Calculated properties

When Ag2PbBr4 (Cccm, no. 66) (nonmagnetic calculation) is calculated with DFT-r2SCAN, the D_calc is 5.91 g/cc.

When TiS2 (P-3m1, no. 164) is calculated with r2SCAN, of the electrons alone, at long wavelengths, the refr. index is 3.857 and the double refraction is 1.894. In the lab, TiS2 (P-3m1) shows a refractive index of 3.7.

When antifluorite Ir2P is calculated with DFT-PBEsol, the logarithmic average phonon frequency ω_log is 14.3 meV and the λ × mean-squared phonon energy is 126 meV².

We ran DFT-r2SCAN on CaZn3Ga2 (Cmmm, no. 65) and found that its net spin moment is 0.00 μB per atom.

When K2LiBF6 (Fm-3m, no. 225) is calculated with DFT-r2SCAN, the net spin moment is 0.00 μB per atom.

We ran DFT-r2SCAN on Ac2MgZrO6 (P21/m) and found that its heat of formation is -3.57 eV per atom.

When CaPdCu2Zn2 (Amm2, no. 38) is calculated with DFT-r2SCAN, the heat of formation is -0.37 eV per atom.

We ran DFT-r2SCAN on CdSiSe3 (I-42d, no. 122) and found that its D_calc is 4.60 g/cc, its decomposition energy ΔEd (compound minus competing phases) is 30 meV per atom and its cohesive energy is 3.26 eV per atom.